DFT results

crystal, space group, method, total magnetic moment per atom [μB/atom]
ScHfN2Cl, P3m1, r2SCAN+rVV10, 0.00
BaBiF6, Cmme, r²SCAN, 0.00